cyclo[C(CH3)CH2CH2CH2CH] adsorbed on Sc/Si-terminated ScSi(010) (axes c < a < b) was studied in detailed balance with unit sticking on rev-vdW-DF2 (remark: this method missed its lab check on binding energies; the program warned about an electronic state), where its log10 k_des (s⁻¹) at 200 °C equals 8.1, its log10 k_des (s⁻¹) at 300 °C equals 9.6 and its log10 k_des (s⁻¹) at 400 °C equals 10.6. Within PBEsol, oxygen-vacancy-assisted migration of oxygen-site nitrogen in bixbyite In₂O₃ (space group Ia3̄, No. 206) (path: the lowest for long-range travel, charge +1) (remark: a rival form or path lies close; not checked against measurements) is found to have a migration volume (positive if pressure raises the barrier) of 4.0 Å³, a biaxial strain sensitivity of the activation energy for migration, (001) plane, tension positive, signed minimum over orientations of -94 meV/%, a strain derivative of the migration barrier for biaxial strain in the (001) plane (tensile positive), maximum over orientations of -2 meV/%, a lowest (signed) strain coefficient of the migration energy among orientations, under uniaxial tension along [110] of -54 meV/% and an upper limit over orientations of the slope of hopping barrier versus tensile strain, uniaxial loading along [110] of 8 meV/%. A Si atom (bonded to 2 Ni and Al of the surface) of reacted SiI4 (split into Si (on Al and Ni) and 4 × I (on Al and Ni)) on pristine NiAl (110) facet (coverage 1.08 per nm²) was studied in RPBE ΔSCF on r2SCAN+rVV10 geometries (remark: not checked against measurements; other products may be lower), where its ΔBE(Si 2p3/2) vs. Si bonded to 4 I in gas-phase SiI₄, after adding the work function Φ of the adsorbate-free surface equals -5.17 eV. Within rev-vdW-DF2, gaseous GaC8H18NO in the saturated vapor over solid Ga2(C6H12NO)2(Me)4 (C6H12NO has SMILES CC([O-])=NC(C)(C)C) (molecular crystal, space group P-1, hypothetical packing copied from the Al analogue) (remark: this method missed its lab check on differences between like compounds; melting and decomposition are ignored; this method overstates metal-organics' vapor pressures, on average over tenfold; a free molecule has an imaginary mode; this functional's sublimation energies depend on the pseudopotentials) is found to have a mole fraction at T(P_vap = 1 Torr) of 1.